MnNi6Rh5 (Immm) was studied in r2SCAN, where its EFG Vzz (Mn) equals 1.53 ×10²¹ V/m², its asymmetry parameter of the electric field gradient at Mn equals 0.13, its Mn NQCC (absolute value) equals 12.2 MHz and its highest ν_NQR(Mn) equals 3.66 MHz.